We ran r²SCAN+rVV10 on a neutral Ga atom on Al's site in clean Al-adatom-reconstructed AlN(0001)-2×2 (simulation box cross-sectional area: 1.00 nm2) (remark: its k-points omit Γ, so the gap may be too wide) and found that its calculated gap of the thin slab with its surface states (with Ga in the fifth atomic layer) is 1.49 eV.

When an In atom (bonded to 5 O; 3.99 Å from the defect) at an O vacancy holding two H (charge 0; as two H on metals; the missing O was bonded to 3 In and 1 Ga; nearest metals Ga at 1.9 Å, In at 2.3 Å, In at 2.3 Å, In at 2.4 Å and In at 3.5 Å) in a-InGaZnO (In:Ga:Zn = 5:1:3) is calculated with r²SCAN (remark: such values missed their lab check, which had only other elements; a learned potential made the glass), the quadrupole coupling C_Q of ¹¹⁵In is -175 MHz and the field-gradient asymmetry η is 0.40.

When an O vacancy (charge +1; the missing O was bonded to 1 In, 1 Ga and 1 Zn; nearest metals In at 1.9 Å, Zn at 2.2 Å, Ga at 2.8 Å, Zn at 3.1 Å and Zn at 3.3 Å) in a-InGaZnO (In:Ga:Zn = 1:1:4) is calculated with HSE06 on r²SCAN geometries (remark: not checked against measurements; a learned potential made the glass; it may ionize in a larger cell; this form is never the stable one in HSE06), the standard deviation of the whole ESR pattern from In, Ga and H hyperfine splittings is 461.4 mT, the standard deviation of the whole ESR pattern from In, Ga and H hyperfine splittings (without the nucleus that adds most) is 17.3 mT and the participation ratio of the spin (as a share of a cell of about 160 atoms) is 0.043.

When Si on W's site in free-standing monolayer WSi2N4 is calculated with r²SCAN+rVV10 (remark: such values missed their lab check), the transition level above valence band (+1/0) is -0.10 eV, the transition level below conduction band (+1/0) is 2.34 eV, the transition level relative to the vacuum level (+1/0) is -5.32 eV, the transition level above valence band (0/-1) is 0.80 eV, the transition level below conduction band (0/-1) is 1.44 eV and the transition level relative to the vacuum level (0/-1) is -4.42 eV.

We ran r²SCAN on an O atom (bonded to 2 Ga and 2 Zn; 3.72 Å from the defect) at interstitial H (charge -1; as H on metal; nearest metals In at 1.9 Å, Ga at 2.0 Å, Zn at 2.6 Å, Ga at 3.1 Å and Zn at 3.4 Å) in InGaZnO4 in the amorphous phase (remark: not checked against measurements; a learned potential made the glass; usually not the lowest form at this charge; without the cell's charged background, about 0.2 eV higher per unit of positive charge; with the core hole its sign may differ) and found that its initial-state O 1s binding-energy shift (relative to its element's mean in the defect-free film) is 0.34 eV and its initial-state O 1s binding-energy shift (relative to the same atom without the defect) is 0.34 eV.

We ran HSE on the (Mg_Al–v_N) defect complex in AlN (global-minimum configuration found for each charge state) (remark: not checked against measurements) and found that its transition level above the valence band top at a hydrostatic volume change of -1.5% (+2/+1) is 1.137 eV, its transition level above the valence band top at a hydrostatic volume change of +1.5% (+2/+1) is 1.314 eV, its transition level above the valence band top at -2% biaxial strain in the (001) plane (+2/+1) is 1.175 eV, its transition level above the valence band top at +2% biaxial strain in the (001) plane (+2/+1) is 1.266 eV, its transition level above the valence band top at -1% strain under uniaxial stress along [100] in the most favourable orientation (+2/+1) is 1.230 eV and its transition level above the valence band top at +1% strain under uniaxial stress along [100] in the most favourable orientation (+2/+1) is 1.244 eV.

We ran RPBE//r²SCAN+rVV10 on the reaction SiHCl3(g) → SiHCl2* + Cl* (dissociative adsorption) at two neighbouring rebonded atoms at a step's foot (bare Ge and bare Ge) on otherwise hydrogen-covered silicon (001)-(2×1) surface with SB steps in the rebonded configuration (slab model with a 4.73 nm² lateral cell) (remark: r2SCAN+rVV10 missed its lab check on barriers) and found that its activation barrier (from the adsorbed state) is 0.18 eV, its transition-state energy (relative to the separated reactants) is 0.43 eV, its reverse barrier is 1.53 eV and its overall barrier (largest rise from any state to a later one) is 0.43 eV.

When a 3-atom Au cluster on α-cristobalite SiO2(101) with 4.9 F per nm² (lowest form found, unreacted with the surface) is calculated with r²SCAN+rVV10 (remark: this method missed its lab check), the binding energy per atom against isolated adatoms (positive if bound) is 1.25 eV, the energy to detach one atom as an isolated adatom is 1.29 eV, the energy per atom relative to the bulk metal is 2.21 eV and the binding energy per atom against free atoms (positive if bound) is 1.60 eV.

We ran r²SCAN-D4//ωB97X-D3(BJ) on the gas-phase dissociative electron attachment e⁻ + nacnac → CH3NC(CH3)CHC(CH3)N⁻ + CH3 (parent molecule: the neutral radical of the N,N'-dimethyl-2,4-pentanediiminato ligand) (remark: not checked against measurements) and found that its thermochemical threshold energy at 0 K is 0.92 eV.

We ran PBE0-D3(BJ)/SMD//B3LYP-D4 on the transformation of H2O plus Si(OH)3(SnH3) into Si(OH)4 plus SnH4 under aqueous conditions (in pure water, 1 M undissociated molecules, continuum solvation only) (remark: checked against only a few measurements) and found that its Gibbs energy of reaction at 25 °C is -91.9 kJ/mol.

When a surface Hf atom (bonded to 6 O, and to O of the adsorbate; 1.3 Å below the adsorbate-free surface's top heavy atom; one of 2 alike) beside reacted HCOOH (split into CHO2 (on Hf) and H (on O)) on bare monoclinic HfO2(-111) (coverage 0.76 per nm²) is calculated with HSE06 ΔSCF on r²SCAN+rVV10 geometries (remark: its lab check passed, but had no case like this; its calibration, in a metal, may not carry over; other products may be lower; less sure for a transition metal in a compound), the core-level Hf 4f7/2 binding energy (from the vacuum level of the adsorbate-free surface, calibrated to one measured line) is 21.66 eV.

We ran r²SCAN with semicore states on an In atom (bonded to 7 O at 2.14 to 2.61 Å) in a-InGaZnO (In:Ga:Zn = 2:1:1) (pristine, quenched model 2) (remark: such values missed their lab check, which had only other elements; a learned potential made the glass) and found that its quadrupole coupling C_Q of ¹¹⁵In is -127 MHz.

When the gas-phase reaction WO2(OiPr)2 → WO2(OiPr) + OiPr is calculated with CCSD(T)//PBE0-D3(BJ) (remark: not checked against measurements), the bond dissociation enthalpy at 298 K is 461.5 kJ/mol.

We ran harmonic transition-state theory on r²SCAN+rVV10//rev-vdW-DF2 on H loss from cyclo[CH2CH2CH2CH2CH]* to the surface, giving cyclo[CH2CH2CH2CHCH]* + H*, on Ru(10-15) (remark: the same calculation in rev-vdW-DF2 missed its lab check on barriers) and found that its log10 of the forward rate constant in s⁻¹ (200 °C) is 13.0, its log10 of the forward rate constant in s⁻¹ (300 °C) is 13.0, its log10 of the forward rate constant in s⁻¹ (400 °C) is 13.0 and its log10 of the backward rate constant in s⁻¹ (300 °C, per site at unit coverages) is 6.7.

When the gas-phase reaction WO2Cl2 + SiH4 → WO2HCl + SiH3Cl is calculated with ωB97M(2)//PBE0-D3(BJ) (remark: not checked against measurements), the activation enthalpy at 298 K (one step, from separated reactants) is 103.9 kJ/mol.

When N-covered Ir(111) at a coverage of 15.7 N atoms/nm², starting from the clean surface (periodic surface cell, 0.76 nm² in area) is calculated with r²SCAN+rVV10 (remark: a rebuilt layer, which a real surface needn't reach; from a provisional projection), the mean ICOHP of the intact back bonds to Ir before the modification (surface Ir bonded to 3 N of the added atoms) is -1.56 eV and the mean ICOHP of the intact back bonds to Ir after the modification (surface Ir bonded to 3 N of the added atoms) is -0.93 eV.